crystal  space group  system  experiment  theory  calculated band gap [eV]
orthorhombic CaInCl3  Cmcm, #63  -  -  HSE06  4.22
AlB2-type HfB2  P6/mmm, #191  uniaxial strain ∥ [11-20]: +3%, transverse dimensions constant  unstrained HfB2 (P6/mmm): band gap 0 eV (a metal, no gap)  HSE06  0.00